Calculated properties

## α-cristobalite SiO2(101) with 4.9 Q3 silanols (single Si-OH) per nm², reaction O-VOCl2* + H → O-VOCl* + HCl (ligand's removal by a hydrogen atom; following O-H* + VOCl3 → O-VOCl2* + HCl; the grafted V is bonded to one O of the surface), 1.63 nm² supercell
r2SCAN+rVV10 results
R(H-Cl) in the transition-state geometry, new bond: 2.27 Å
transition-state interatomic distance of the V–Cl bond broken in the reaction: 2.15 Å
lower-bound estimate of the transition structure's imaginary frequency: 317 1/cm